## 7 at.% F-doped silica glass (SiOF) modeled as Si<sub>36</sub>F<sub>8</sub>O<sub>68</sub>, one Kr atom, transition state with closest guest–host pair Kr···O at 2.83 Å, in one cell's bottleneck, bounded by a ring of 8 Si plus 8 O and centred 2.41 Å from the nearest atom of the glass without the guest
r²SCAN+rVV10 results
remark: the glass is a bond-switching model
net Bader charge of the krypton atom: 0.02 e
maximum host-atom displacement: 0.56 angstrom
strain energy E<sub>strain</sub> of the host glass: 0.47 eV